Simulation summary

Task: estimate the PBEsol result for the PdNiSi₂ (0 1 0) surface (Pmn2₁) (5.4 Å film).
Answer: mean distance to the closest neighbouring atom 2.325 Å, film thickness measured between the outermost atomic centers 4.195 Å and shortest interatomic contact 2.258 Å

Q: What does PBEsol give for the InGaAlSb₃ (1 0 0) surface (Imm2) (6.6 Å film)?
A: The mean distance to the closest neighbouring atom is 2.697 Å, the film thickness measured between the outermost atomic centers is 5.110 Å and the shortest interatomic contact is 2.652 Å.

Q: What does PBEsol give for the TaMn₂Al (1 1 0) surface (Fm3̄m) (4.2 Å film)?
A: The mean distance to the closest neighbouring atom is 2.434 Å, the film thickness measured between the outermost atomic centers is 2.471 Å and the shortest interatomic contact is 2.401 Å.

Task: estimate the r2SCAN+D3(BJ) result for a 2D sheet of ZnSn₃O₄ (I4mm) (2 layers).
Answer: mean distance to the closest neighbouring atom 2.072 Å, thickness d from the bottommost to the topmost atom 6.962 Å and mean layer spacing 4.647 Å

Task: estimate the PBEsol result for the MnNbP₂ (101̄0) surface (P3̄m1) (11.3 Å film).
Answer: mean distance to the closest neighbouring atom 2.339 Å, film thickness measured between the outermost atomic centers 10.49 Å and shortest interatomic contact 2.271 Å

Q: What does PBE give for the face-centered cubic cobalt (1 1 1) surface (14.2 Å film)?
A: The mean distance to the closest neighbouring atom is 2.453 Å, the film thickness measured between the outermost atomic centers is 12.09 Å and the shortest interatomic contact is 2.433 Å.

Q: What does PBE give for the potassium bismuthate (112̄0) surface (R3̄c) (6.0 Å film)?
A: The mean distance to the closest neighbouring atom is 2.195 Å, the film thickness measured between the outermost atomic centers is 5.404 Å and the shortest interatomic contact is 1.989 Å.

Task: estimate the PBEsol result for the (010) surface of Cd3ZnSe4 (Cm) (6.3 Å film).
Answer: mean distance to the closest neighbouring atom 2.505 Å, film thickness measured between the outermost atomic centers 4.704 Å and shortest interatomic contact 2.373 Å

Q: What does PBE give for the nickel trialuminide (112̄0) surface (R3̄m) (7.2 Å film)?
A: The mean distance to the closest neighbouring atom is 2.495 Å, the film thickness measured between the outermost atomic centers is 5.696 Å and the shortest interatomic contact is 2.339 Å.

Task: estimate the PBEsol result for the (11-20) surface of LiGaS2 (P3m1) (3.8 Å film).
Answer: mean distance to the closest neighbouring atom 2.233 Å, film thickness measured between the outermost atomic centers 2.535 Å and shortest interatomic contact 2.159 Å

Task: estimate the PBEsol result for the Heusler TiRu₂Al (1 1 0) surface (6.4 Å film).
Answer: mean distance to the closest neighbouring atom 2.535 Å, film thickness measured between the outermost atomic centers 4.423 Å and shortest interatomic contact 2.518 Å

Q: What does PBEsol give for the zinc-blende indium antimonide (1 1 0) surface (13.8 Å film)?
A: The mean distance to the closest neighbouring atom is 2.814 Å, the film thickness measured between the outermost atomic centers is 12.13 Å and the shortest interatomic contact is 2.800 Å.

Q: What does r2SCAN give for the YNiC₂ (0 1 0) surface (Amm2) (9.0 Å film)?
A: The mean distance to the closest neighbouring atom is 1.794 Å, the film thickness measured between the outermost atomic centers is 7.830 Å and the shortest interatomic contact is 1.332 Å.

Q: What does PBEsol give for the In₂NP (112̄0) surface (P3m1) (5.7 Å film)?
A: The mean distance to the closest neighbouring atom is 2.213 Å, the film thickness measured between the outermost atomic centers is 4.671 Å and the shortest interatomic contact is 2.070 Å.

Task: estimate the PBEsol result for the bcc molybdenum (1 1 1) surface (5.4 Å film).
Answer: mean distance to the closest neighbouring atom 2.508 Å, film thickness measured between the outermost atomic centers 3.937 Å and shortest interatomic contact 2.483 Å

Q: What does LDA give for the Ba₂TiNbS₆ (101̄0) surface (P3̄m1) (11.5 Å film)?
A: The mean distance to the closest neighbouring atom is 2.538 Å, the film thickness measured between the outermost atomic centers is 9.794 Å and the shortest interatomic contact is 2.357 Å.

Task: estimate the r2SCAN result for the (11-20) surface of HgCdSTe (R3m) (8.9 Å film).
Answer: mean distance to the closest neighbouring atom 2.588 Å, film thickness measured between the outermost atomic centers 7.671 Å and shortest interatomic contact 2.505 Å

Task: estimate the PBEsol result for the lithium cobalt phosphate (1 0 0) surface (I4̄) (11.9 Å film).
Answer: mean distance to the closest neighbouring atom 1.651 Å, film thickness measured between the outermost atomic centers 11.22 Å and shortest interatomic contact 1.534 Å

Q: What does PBE give for the cobalt aluminide (112̄0) surface (R3̄m) (4.1 Å film)?
A: The mean distance to the closest neighbouring atom is 2.417 Å, the film thickness measured between the outermost atomic centers is 2.811 Å and the shortest interatomic contact is 2.306 Å.

Q: What does PBEsol give for the CoNi₂Si₆ (1 0 0) surface (I4/mmm) (7.6 Å film)?
A: The mean distance to the closest neighbouring atom is 2.303 Å, the film thickness measured between the outermost atomic centers is 5.780 Å and the shortest interatomic contact is 2.257 Å.

Task: estimate the PBEsol result for the Na₃I₂Br (112̄0) surface (P6̄m2) (4.3 Å film).
Answer: mean distance to the closest neighbouring atom 2.924 Å, film thickness measured between the outermost atomic centers 2.723 Å and shortest interatomic contact 2.815 Å

Task: estimate the PBEsol result for the ordered Hf₀.₅Ti₀.₅O₂ (0 1 0) surface (Pc) (5.3 Å film).
Answer: mean distance to the closest neighbouring atom 1.872 Å, film thickness measured between the outermost atomic centers 4.372 Å and shortest interatomic contact 1.811 Å

Q: What does PBEsol give for the NaGeNO (1 0 0) surface (Pca2₁) (8.4 Å film)?
A: The mean distance to the closest neighbouring atom is 1.888 Å, the film thickness measured between the outermost atomic centers is 6.872 Å and the shortest interatomic contact is 1.726 Å.

Q: What does r2SCAN give for the zinc-blende gallium phosphide (1 1 0) surface (7.7 Å film)?
A: The mean distance to the closest neighbouring atom is 2.330 Å, the film thickness measured between the outermost atomic centers is 6.194 Å and the shortest interatomic contact is 2.318 Å.